tetragonal titanium orthosilicate (TiSiO4) (I41md), in the GeSiO4 lattice / PBEsol / average electron effective mass 1.70 m₀
tetragonal ZnPb3O4 (P4mm) / PBE+D3 (remark: doubtful) / average electron effective mass 0.47 m₀
vacancy-ordered double perovskite cesium tin(IV) chloride (Fm-3m), -3% equibiaxial strain in (110) / PBE+D3(BJ) / average electron effective mass 0.65 m₀
rhombohedral Mg2TiSiO6 (R3) / PBE / average electron effective mass 2.16 m₀